First-principles data

According to r2SCAN+rVV10, the reaction C2H2(g) → C2H2* (addition to dangling bonds; one C atom bonds to each site) at two neighbouring rebonded atoms at a step's foot (bare Si and bare Si) on adsorbate-free Si(001)-2×1 with SB steps in the rebonded configuration (surface supercell of 4.73 nm²) (remark: the saddle may be that of another motion; the steps were kept buckled, though a level form with spins is lower in some methods) has a distance between C and Si at the transition state, the shorter of two bonds the reaction forms of 2.04 Å, a TS bond distance C-Si, longer of the two bonds formed in the reaction of 3.66 Å and a lower bound on the size of the imaginary frequency along the reaction coordinate at the TS of 38 cm^-1.